Simulation summary

We ran r²SCAN+rVV10 with HSE06 band edges on a Mo(100) contact on GaF3(01-12) (remark: this method failed a lab check: a barrier's change between two metals on one substrate) and found that its Schottky barrier to the conduction band is 1.75 eV and its Schottky barrier to the valence band is 6.02 eV. When Cu(111)/AlF3(01−12) (rhombohedral trifluoride structure) is calculated with r²SCAN+rVV10 with HSE06 band edges, the Schottky barrier to the conduction band is 2.08 eV. When Pd5In3 on InGaAs2(001) is calculated with r²SCAN with HSE06 band edges (remark: this method failed its lab check), the Schottky barrier to the conduction band is 0.04 eV and the Schottky barrier to the valence band is 0.48 eV. When a TiAl3(101) contact on CoF2(101) is calculated with r²SCAN+rVV10 with HSE06 band edges (remark: this method failed a lab check: a barrier's change between two metals on one substrate), the Schottky barrier to the conduction band is 2.37 eV and the Schottky barrier to the valence band is 2.60 eV.